Calculated properties

- FeCoAlSi [F-43m]: DFT (PBEsol) average volume per atom 10.6 Å^3/atom
- monoclinic TiNb4MoSn2 [Pm, monoclinic]: r2SCAN meta-GGA Fermi-surface variation of the superconducting energy gap Δ calculated with r2SCAN 44 %, clean-limit coherence length 12 nm, r2SCAN London penetration depth λL in the clean limit 92 nm, λep⟨(ħω)²⟩ with the r²SCAN functional 349 meV², logarithmic moment ω_log of the Eliashberg spectral function at the r2SCAN level 14.5 meV
- tetragonal MnFeO2 [I-42d, tetragonal]: r2SCAN+U mass density 4.64 g/cm3, E_hull (compound itself excluded from the hull) 58 meV/atom
- triclinic K3Na2LiP18 [P1, triclinic]: r2SCAN meta-GGA K0 16 GPa
- rhombohedral NiMnAl2O6 (11-23) surface [R3, rhombohedral]: r2SCAN+U surface energy 1.78 J/m2
- trigonal SrZnSiS4 [P3_1, trigonal]: r2SCAN+rVV10 G 27 GPa, elastic modulus (E) 67 GPa
- triclinic LiFeInWO6 [P1, triclinic]: r2SCAN+U net magnetization 0.00 μ_B/atom
- C12H11BNF3 [P1]: r2SCAN+rVV10 net magnetization 0.00 μ_B/atom